Calculations on a sheet of BiBr3 (P-31m) (1 layer) with MACE-MPA-0+D3(BJ) (machine-learned potential) yield an energy of cleavage of 0.1 J m-2.